Computed values

formula  case  theory  result
transition state of the gas-phase ligand exchange Pt(acac)2 + SiCl4 → Pt(acac)Cl + SiCl3OC(CH3)(CHC(CH3)(O))  singlet path, step 2 of 2; acac: acetylacetonate  ωB97X-D3(BJ)  Pt–O distance (bond broken in the reaction) 2.03 Å; MBO of the Pt–O bond that breaks in the reaction 0.49; Si–Cl distance (bond broken in the reaction) 2.25 Å; MBO of the Si–Cl bond that breaks in the reaction 0.81; r(Pt–Cl) for the bond made in the reaction 2.31 Å; MBO(Pt–Cl) for the bond formed during the reaction 0.58
gas-phase protolysis Pt(acac)2 + H2O2 → Pt(acac)(OOH) + Hacac  Hacac: acetylacetone (enol), acac: acetylacetonate  ωB97X-D3(BJ)  Pt–O internuclear separation for the new bond in the first-listed product 1.98 Å; first-product Mayer bond order for the newly created Pt–O bond 1.10; q_Pt (Hirshfeld, product 1) 0.30 e; length of the new hydrogen–oxygen bond in the second reaction product 1.01 Å; H–O Mayer bond order in the second product (new bond) 0.86